Compound  Theory  Remark  Segregation energy from the same defect in bulk MoSi2 (negative if bound) [eV]
diffusion of the Si self-interstitial along the (114)[1-10] symmetric tilt grain boundary in C11b MoSi2  DFT (PBEsol)  not checked against measurements  -3.25